DFT results

Task: estimate the DFT-r2SCAN result for Li2Sn (Cmcm, orthorhombic).
Answer: crystal elongation from the Wulff construction 1.06, flatness of the equilibrium crystal habit 1.23, area fraction of the dominant facet family in the Wulff shape 41 %, weighted surface energy of the Wulff shape 0.502 J m⁻², E_f of a 5 nm nanoparticle -0.330 eV/atom and sphericity of the Wulff shape 0.90

Task: estimate the DFT-r2SCAN result for CrB-type ScSi (Cmcm, orthorhombic).
Answer: crystal elongation from the Wulff construction 1.11, flatness of the equilibrium crystal habit 1.02, area fraction of the dominant facet family in the Wulff shape 66 %, weighted surface energy of the Wulff shape 1.29 J m⁻², E_f of a 5 nm nanoparticle -0.671 eV/atom and sphericity of the Wulff shape 0.88

Task: estimate the DFT-r2SCAN result for Zr3CoP2 (Pnma).
Answer: crystal elongation from the Wulff construction 1.04, flatness of the equilibrium crystal habit 1.1, area fraction of the dominant facet family in the Wulff shape 31.1 %, weighted surface energy of the Wulff shape 1.79 J m⁻², E_f of a 5 nm nanoparticle -0.940 eV/atom and sphericity of the Wulff shape 0.94

Q: What does r2SCAN+rVV10 give for CdSnBi2 (I-42d, tetragonal) (remark: with most of the surface rearranged)?
A: The crystal elongation from the Wulff construction is 1.04, the flatness of the equilibrium crystal habit is 1, the area fraction of the dominant facet family in the Wulff shape is 49 %, the weighted surface energy of the Wulff shape is 0.45 J m⁻², the E_f of a 5 nm nanoparticle is 0.212 eV/atom and the sphericity of the Wulff shape is 0.97.

Task: estimate the DFT-r2SCAN result for BaUO4 (Pbcm).
Answer: crystal elongation from the Wulff construction 1.05, flatness of the equilibrium crystal habit 1.08, area fraction of the dominant facet family in the Wulff shape 53 %, weighted surface energy of the Wulff shape 0.80 J m⁻², E_f of a 5 nm nanoparticle -3.333 eV/atom and sphericity of the Wulff shape 0.88

Task: estimate the DFT-r2SCAN result for Zr3TiO8 (I-42m).
Answer: crystal elongation from the Wulff construction 1, flatness of the equilibrium crystal habit 1.14, area fraction of the dominant facet family in the Wulff shape 48 %, weighted surface energy of the Wulff shape 1.39 J m⁻², E_f of a 5 nm nanoparticle -3.494 eV/atom and sphericity of the Wulff shape 0.94

Q: What does DFT-r2SCAN give for CaB2O4-I?
A: The crystal elongation from the Wulff construction is 1.126, the flatness of the equilibrium crystal habit is 1.72, the area fraction of the dominant facet family in the Wulff shape is 37 %, the weighted surface energy of the Wulff shape is 0.66 J m⁻², the E_f of a 5 nm nanoparticle is -2.848 eV/atom and the sphericity of the Wulff shape is 0.83.

Task: estimate the r2SCAN+rVV10 result for Ti2Ge (P-62m, hexagonal).
Answer: crystal elongation from the Wulff construction 1, flatness of the equilibrium crystal habit 1.064, weighted surface energy of the Wulff shape 2.30 J m⁻², E_f of a 5 nm nanoparticle -0.403 eV/atom and sphericity of the Wulff shape 0.96